First-principles data

We ran r²SCAN+U on Cu₂Mn₃F₁₀ (#1) and found that its calculated VBM–CBM gap is 0.79 eV. When Ag₄In₃Sn₂ (#194) is calculated with r²SCAN, the calculated VBM–CBM gap is 0.00 eV.